DFT results

hybrid DFT (HSE06) run on HfTi2GeO8 [Pmm2], Si substituting for Ge, 1 in 4 (remark: doubtful: it includes the strain energy of another functional's geometry) finished: substitution energy = -2.68 eV
DFT (r2SCAN) run on Zr₄PdAu [P4/mmm], (110) surface plane, 9.3 Å thick film finished: density of states within about 0.2 eV of the Fermi level = 1.105 states/eV per atom
DFT (PBEsol) run on PtPd₄Ag₃Au [Imm2] finished: density of states within about 0.4 eV of the Fermi level = 0.737 states/eV per atom, energy of mixing from PtPd4Ag4 and PtPd4Au4 in the I4/mmm structure = -6.966 meV/atom
PBEsol+SOC run on Co₂Pt, (110) film, ~7 Å slab cut parallel to {100} of the cubic parent structure, with Ni occupying the outermost Co sites finished: work function = 5.19 eV
AM05 run on CsBC₂F₈ [P2₁/m], (010) surface plane, 11.3 Å thick film (remark: doubtful: it includes the strain energy of another functional's geometry) finished: surface energy = 0.07 J/m²
DFT (r2SCAN) run on KAuSe [Cmcm], gold-site magnesium (MgAu), substituted fraction x = 1/8 (remark: doubtful: a missing or small moment may come from starting with too little spin, or none) finished: substitution energy = 0.05 eV
hybrid DFT (HSE06) run on MnPdO₄ [C2/m], sheet, thickness of 2 layers (remark: not the ground state) finished: magnetic moment = 0.50 μB per atom
MS0 run on LaGaSe2 [Pmc21] finished: electron effective mass = 0.48 electron masses
hybrid DFT (HSE06) run on Sr₂Ag₂Ga [C2/c] (remark: doubtful: it includes the strain energy of another functional's geometry) finished: formation energy = -0.30 eV per atom
HSE12 run on Ga₃PAs₂ [Cmc2₁], (010) surface plane, 10.2 Å thick film finished: ionization energy = 5.47 eV
DFT (r2SCAN) run on Be2SiGePSbAs2 [P1] finished: volume = 20.1 Å³ per atom
DFT (PBEsol) run on Y₂RuNi₃P₄ [P-4m2], neutral missing phosphorus atom (VP) (site 1 of 3), pure-element reservoirs, 30-atom supercell finished: formation energy = 1.12 eV
hybrid DFT (HSE06) run on Ba2AuO2F [R-3m] finished: computed band gap = 3.60 eV
hybrid DFT (HSE06) run on ZnBi₂MnO₆ [R3], zinc-site mercury (HgZn), substituted fraction x = 1/4 finished: substitution energy = 3.48 eV
PET-OMat-S (machine-learned potential) run on LiYB₄H₁₆ [P-42m], neutral missing boron atom (VB), pure-element reservoirs, 44-atom supercell (remark: doubtful: it includes the strain energy of another functional's geometry) finished: formation energy = 2.19 eV
r2SCAN+D4+SOC run on LaAuZn₂In [I-4m2], (100) surface plane, 4.4 Å thick film finished: work function = 3.95 eV
hybrid DFT (HSE06) run on potassium manganese chloride [P2₁/m], (010) surface plane, 7.8 Å thick film (remark: not the ground state) finished: ionization energy = 7.15 eV
DFT (PBEsol) run on CrHfCN [P4/mmm], hafnium-site tungsten (WHf), substituted fraction x = 1/8 finished: density of states within about 0.4 eV of the Fermi level = 0.347 states/eV per atom, net spin moment of the cell = 0.000 μB, largest spin moment on one atom = 2.237 μB
DFT (PBEsol) run on Ca₆FeN₅ [P6₃/mcm] finished: density of states within about 0.4 eV of the Fermi level = 0.287 states/eV per atom, spin polarisation near the Fermi level = 36.91 %, largest spin moment on one atom = 1.959 μB
DFT (PBEsol) run on VNbO₄ [Pbcn] finished: longitudinal speed of sound in a polycrystal = 8.373 km/s, transverse speed of sound in a polycrystal = 4.385 km/s, elastic Debye temperature = 665.6 K
DFT (r2SCAN) run on PdNi₃Ga₃Al [R3], neutral antisite nickel on the aluminum sublattice (NiAl), pure-element reservoirs, 32-atom supercell finished: formation energy = 2.09 eV
vdW-DF3-opt1 run on CaPdAuGa₂, (100) film, roughly 8 angstroms thick, using the ordered phase's crystallographic axes, outermost gold atoms replaced by cadmium finished: density of states within about 0.2 eV of the Fermi level = 0.575 states/eV per atom
hybrid DFT (HSE06) run on CeGa₂ [P6/mmm], neutral missing gallium atom (VGa), 24-atom supercell (remark: doubtful: the cells may be in different spin or electronic states, so their differences needn't come from the stated change) finished: density of states within about 0.4 eV of the Fermi level = 0.490 states/eV per atom, spin polarisation near the Fermi level = -1.29 %, net spin moment of the cell = 8.499 μB, largest spin moment on one atom = 1.001 μB
r2SCAN+SOC run on Tl₂Pb₂Se₃ [C2/m], (110) surface plane, 8.2 Å thick film (remark: doubtful: it includes the strain energy of another functional's geometry) finished: surface energy = 0.25 J/m²